Simulation summary

| Formula | Symmetry | Case | Method | Result |
|---|---|---|---|---|
| ordered Sr0.5Ca1.5AuO2Cl | Pm, No. 6 | - | DFT (PBEsol) | static k value 9.2 |
| Hf3NbCN2 | I4mm, No. 107 | O_C center, 1/5 substitution | DFT (PBEsol) | electronic density of states near the Fermi level (within about 0.4 eV) 0.424 states/eV per atom |
| Au5Ag4In6 | Cm, No. 8 | Ge_In center (site 1 of 6), 1/18 substitution | DFT (PBEsol) | lattice constant a 7.747 Å; b-axis length 4.466 Å; length of lattice vector c 19.03 Å; ⟨dNN⟩ (dopant site, 10-fold coordination) 2.998 Å; change in cell volume per atom -0.688 % |
| zinc tungsten oxide | P2_1/c, No. 14 | (010) facet, 7.0 Å thick | hybrid DFT (HSE06) | electron affinity 4.76 eV |